Q: What does DFT (r2SCAN) give for SrBi2Ta2O9 in Aea2?
A: The calculated minimum direct band gap with spin-orbit coupling is 2.86 eV.
In the lab, SrBi2Ta2O9 (Cmc21) shows a band gap of 3.94 eV (photoconductivity).

Q: What does DFT (r2SCAN) give for ThOs<sub>2</sub>Si<sub>2</sub> in #139?
A: The percentage change in lattice constant a for a volume change of 1% is 0.29 and the percentage change in lattice constant c for a volume change of 1% is 0.42.

Task: estimate the r2SCAN+SOC result for LaY<sub>3</sub>S<sub>6</sub> in #11.
Answer: undoped electrical conductivity over relaxation time along the best-conducting direction at 900 K 0.00099 ×10¹⁸ per Ω m s, undoped conductivity-to-relaxation-time ratio in the second most conductive principal direction at 900 K 0.00086 ×10¹⁸ per Ω m s and electrical conductivity divided by relaxation time (undoped, third-best conducting axis, 900 K) 0.00042 ×10¹⁸ per Ω m s

Task: estimate the r2SCAN+rVV10 result for In7AlP8 in F-43m.
Answer: mean force-constant self-term for In 148 N/m, mean force-constant self-term for Al 150 N/m and mean force-constant self-term for P 172 N/m